Computed values

When an isolated sheet of PtSSe (Pm) (1 layer) is calculated with rVV10, the E$_{form}$ is -0.3 eV atom⁻¹.
We ran optB88-vdW on a Sr$_{4}$RhAg(110) slab (C2/c) (14.3 Å film) and found that its electronic DOS in a window of about ±0.2 eV centered on the Fermi energy is 0.590 states/eV per atom.